| Formula | Space group | System | experiment | Theory | Remark | Result |
|---|---|---|---|---|---|---|
| tetragonal HfZrO4 | I4_1/a | - | - | DFT (LDA) | - | theoretical band gap Eg 4.15 eV |
| monoclinic CsRbGa2S4(100) surface | C2 | 7.1 Å film | - | DFT (PBE) | - | specific surface energy 0.12 J/m^2 |
| wurtzite InN | - | nitrogen-site silicon (Si_N), 1 in 18 | - | PBEsol+D3 | doubtful: the moment doesn't fit the electron count, so bands are partly filled on this k-mesh | M_tot per cell 0.701 μ_B; highest spin moment of any atom 0.202 μ_B |
| hexagonal SrCa7 | P-6m2 | - | - | PET-OMAD-S (machine-learned potential) | - | Voigt–Reuss–Hill shear modulus 7.78 GPa; polycrystalline Young's modulus (Hill) 20.25 GPa; max. Γ phonon freq. (computed cell) 149.3 cm-1; alloy formation energy referenced to the P63/mmc phases of strontium and calcium 7.444 meV atom⁻¹; Poisson's ratio (Voigt–Reuss–Hill average) 0.301; isotropic aggregate VP 3.870 km/s |
| tetragonal BiOBr | - | two-dimensional (2D) nanosheet, 3 layers | - | optB86b-vdW | - | electron affinity 5.05 eV |
| ferroelectric orthorhombic ZrO2 | - | - | ZrO2 (α, P21/c): formation enthalpy -1097.5 kJ/mol (298 K) | DFT (PBE) | - | ΔEf -3.40 eV/atom |
| ScAl2N3 | P-3m1 | S substituting for N (next to 1 Al and 4 Sc), 1 in 18 | - | SCAN | doubtful: it includes the strain energy of another functional's geometry | substitution energy E_sub 3.83 eV |
| HfNbN2 | P-6m2 | (11-20) surface, 4.6 Å film | - | DFT (PBE) | - | density of states N(E) averaged over approximately EF ± 0.2 eV 0.732 states/eV per atom |